We ran LAK on r2SCAN geometries on an O atom (bonded to 3 Ga; 2.74 Å from the defect) at an O vacancy holding one H (charge -1; as H on metal; the missing O was bonded to 1 In and 2 Ga; nearest metals Ga at 1.6 Å, Ga at 2.2 Å, In at 2.5 Å, Ga at 2.7 Å and Ga at 3.5 Å) in amorphous multicomponent oxide with In, Ga and Zn cations in a mole ratio of 2:3:1 (remark: such values missed their lab check; a learned potential made the glass; it may ionize in a larger cell; metals trap two of the electrons, and in HSE06 such forms are almost never as stable as charge +1) and found that its C_Q(¹⁷O) is 4.70 MHz.
We ran HSE06 on r2SCAN geometries on an O atom (bonded to 3 Ga and 1 Zn; to 3 Ga without the defect; 3.78 Å from the defect) at interstitial H (charge -1; as a hydroxyl; nearest metals Zn at 2.1 Å, Ga at 2.3 Å, Ga at 2.5 Å, In at 2.9 Å and In at 3.2 Å) in amorphous InGaZnO4 (cooled at 270 K/ps) (remark: such values missed their lab check; a learned potential made the glass; metals trap two of the electrons, and in HSE06 such forms are almost never as stable as charge +1; includes a lasting rearrangement of the glass) and found that its C_Q(¹⁷O) is -3.34 MHz.
When an O atom (bonded to 1 In, 1 Ga and 1 Zn; 2.69 Å from the defect) at interstitial H (charge +1; as a hydroxyl; nearest metals Zn at 2.3 Å, Zn at 2.5 Å, Ga at 2.5 Å, In at 2.9 Å and Ga at 3.0 Å) in amorphous multicomponent oxide with In, Ga and Zn cations in a mole ratio of 1:1:2 is calculated with HSE06 on r2SCAN geometries (remark: such values missed their lab check; a learned potential made the glass; the sign means little, as η is near 1), the C_Q(¹⁷O) is -4.47 MHz.
We ran r2SCAN on an O atom (bonded to 1 In, 1 Ga and 2 Zn; 3.67 Å from the defect) at interstitial H (charge -1; as H on metal; nearest metals Zn at 1.9 Å, In at 1.9 Å, In at 2.1 Å, In at 3.2 Å and In at 3.3 Å) in amorphous multicomponent oxide with In, Ga and Zn cations in a mole ratio of 2:2:1 (remark: such values missed their lab check; a learned potential made the glass; usually not the lowest form at this charge) and found that its C_Q(¹⁷O) is -3.57 MHz and its EFG asymmetry parameter η is 0.67.